Calculated properties

compound  space group  system  method  remark  result
CoCu gate on a-HfSiO4  -  -  r2SCAN with HSE06 band edges  a learned potential made the glass; doubtful  p-type barrier height 4.37 eV
Bi2Se3(0001)/BaMoO4(112) heterostructure  -  -  r2SCAN+rVV10 with HSE06 band edges  -  E_v(Bi2Se3) - E_v(BaMoO4) 2.19 eV; E_c(Bi2Se3) - E_c(BaMoO4) -3.11 eV
Gd3Si5/Ge(001)  -  -  r2SCAN meta-GGA  -  interface energy -0.212 J/m2
BaNb4O6(001)/CuGaO2(01-12) Schottky contact  -  -  r2SCAN+rVV10 with HSE06 band edges  this method failed a lab check: a barrier's change between two metals on one substrate  n-type barrier height 0.679 eV; p-type barrier height 1.76 eV
Nb3Sb gate on a-ZrO2  -  -  r2SCAN meta-GGA  a learned potential made the glass; this method failed a lab check: effective work function on HfO₂  EWF 4.03 eV
Pd(111)/CaZn2As2(0001) Schottky contact  -  -  r2SCAN+rVV10 with HSE06 band edges  this method failed a lab check: a barrier's change between two metals on one substrate  n-type barrier height 0.877 eV; p-type barrier height 0.337 eV
InAs(110)/WSe2(0001) heterostructure, lattice match 2  -  -  r2SCAN+rVV10 with HSE06 band edges  -  E_v(InAs) - E_v(WSe2) 0.0581 eV; E_c(InAs) - E_c(WSe2) -1.07 eV
WC(10-10)/FeF2(001) junction  -  -  r2SCAN+rVV10  -  shortest interfacial contact distance 1.96 angstrom; interfacial dipole energy 1.67 eV
film of Ta(110) on TiAl-ended Ti3AlN(111)  -  -  r2SCAN+rVV10  -  W_sep 4.86 J/m2; W_ad (capped at 2γ_metal) 4.86 J/m2; equilibrium contact angle 45.6 deg; film–substrate separation 2.29 angstrom
BP(110)/rhombohedral LaAlO3(10-14) heterostructure  -  -  r2SCAN+rVV10 with HSE06 band edges  -  E_v(BP) - E_v(LaAlO3) 3.50 eV; E_c(BP) - E_c(LaAlO3) 0.203 eV
TiO2(101) [I4_1/amd]/trigonal SiO2(10-10) heterostructure  -  -  r2SCAN+rVV10 with HSE06 band edges  -  E_v(TiO2) - E_v(SiO2) 0.366 eV; E_c(TiO2) - E_c(SiO2) -3.91 eV
monoclinic ZrSi2O6  C2/c  partner: Zn(0001), face: (1 1 0)  r2SCAN with HSE06's edges  -  electron Schottky barrier height Φ_Bn at the interface with Zn(0001) from r2SCAN with HSE06 band edges 2.52 eV; Schottky barrier height for holes φ_Bp against zinc (0001), calculated with r2SCAN and HSE06 band-edge positions 4.26 eV